Within r²SCAN+rVV10, the otherwise bare (10-10) surface of β-Si3N4 with 1.5 H adatoms per nm² (surface unit cell of 1.32 nm²) is found to have a mean net atomic charge (Bader) of added H with 1 N neighbours of 0.45 e and a mean length of the H-N bonds formed by added H with N coordination number 1 of 1.019 Å.

Within r²SCAN+rVV10, initially bare Ag(100), after adsorbing 0.8 F per nm² (1.33 nm² cell) is found to have a mean net atomic charge (Bader) of added F with 4 Ag neighbours of -0.74 e and a mean length of the F-Ag bonds formed by added F with Ag coordination number 4 of 2.416 Å.

Br-terminated Si(100)-(2×1), one Br per dimer atom, after substituting F for 3.4 Br per nm² (surface unit cell of 1.18 nm²) was studied in r²SCAN+rVV10, where its mean net atomic charge (Bader) of added F with 1 Si neighbours equals -0.88 e and its mean length of the F-Si bonds formed by added F with Si coordination number 1 equals 1.601 Å.

AlN(10-10) with one OH on each top Al and one H on each top N, after adsorption of 8.6 HCl per nm² (surface unit cell of 0.93 nm²) was studied in r²SCAN+rVV10 (remark: a rebuilt layer, which a real surface needn't reach; the starting surface has a lower form), where its mean net atomic charge (Bader) of added H with 1 N neighbours equals 0.48 e and its mean length of the H-N bonds formed by added H with N coordination number 1 equals 1.035 Å.

Within r²SCAN+rVV10, initially unpassivated iridium (100) surface with chlorine adsorbed to an areal density of 13.6 atoms/nm² (surface unit cell of 1.18 nm²) (remark: a rebuilt layer, which a real surface needn't reach) is found to have a mean net atomic charge (Bader) of added Cl with 2 Ir neighbours of -0.33 e and a mean length of the Cl-Ir bonds formed by added Cl with Ir coordination number 2 of 2.391 Å.

pristine rutile SnO2(110) after substitution of 2 Br for each of 3.1 O/nm² (surface unit cell of 1.29 nm²) was studied in r²SCAN+rVV10 (remark: sensitive to the slab's thickness), where its mean net atomic charge (Bader) of added Br with 1 Sn neighbours equals -0.51 e and its mean length of the Br-Sn bonds formed by added Br with Sn coordination number 1 equals 2.518 Å.

HF-covered hexagonal La2O3(0001) (1.7 HF per nm², starting from the bare surface) (surface unit cell of 1.20 nm²) was studied in r²SCAN+rVV10 (remark: a rebuilt layer, which a real surface needn't reach), where its mean net atomic charge (Bader) of added H with 1 O neighbours equals 0.55 e and its mean length of the H-O bonds formed by added H with O coordination number 1 equals 0.962 Å.

Within r²SCAN+rVV10, the H-terminated 2×1 diamond(100) surface (one H per dimer atom) carrying 1.0 adsorbed HCl per nm² (surface unit cell of 1.01 nm²) (remark: a rebuilt layer, which a real surface needn't reach) is found to have a mean net atomic charge (Bader) of added H with 1 C neighbours of 0.00 e and a mean length of the H-C bonds formed by added H with C coordination number 1 of 1.073 Å.

initially unpassivated copper (100) surface with sulfur adsorbed to an areal density of 1.0 atoms/nm² (surface unit cell of 1.01 nm²) was studied in r²SCAN+rVV10, where its mean net atomic charge (Bader) of added S with 4 Cu neighbours equals -0.71 e and its mean length of the S-Cu bonds formed by added S with Cu coordination number 4 equals 2.261 Å.

initially unpassivated molybdenum (100) surface with hydrogen adsorbed to an areal density of 20.2 atoms/nm² (surface unit cell of 0.79 nm²) was studied in r²SCAN+rVV10 (remark: r2SCAN+rVV10's magnetism here may be an artefact), where its mean net atomic charge (Bader) of added H with 2 Mo neighbours equals -0.38 e and its mean length of the H-Mo bonds formed by added H with Mo coordination number 2 equals 1.852 Å.

Within r²SCAN+rVV10, the surface of amorphous InGaZnO4, initially clean, on which O atoms at an areal density of 3.4 nm⁻² have each been replaced with 2 F (surface unit cell of 1.16 nm²) (remark: a rebuilt layer, which a real surface needn't reach; one patch of a glass that a learned potential made) is found to have a mean net atomic charge (Bader) of added F with 2 Zn neighbours of -0.74 e and a mean length of the F-Zn bonds formed by added F with Zn coordination number 2 of 1.931 Å.